DFT results

| Formula | System | Theory | Remark | Core-level Hf 4f7/2 binding-energy shift (relative to the substrate's own line) [eV] |
|---|---|---|---|---|
| fluorinated monoclinic HfO2(-111), with 18.3 F per nm² | surface Hf atom (bonded to 3 O and 4 F, and to O of the adsorbate; 2.1 Å below the adsorbate-free surface's top heavy atom) beside intact adsorbed EtCOOH, coverage 0.76 per nm² | HSE06 ΔSCF on r2SCAN+rVV10 geometries | its lab check passed, but had no case like this; the surface is metastable, as it has a lower form; a bond of the surface opens; less sure for a transition metal in a compound | 1.12 |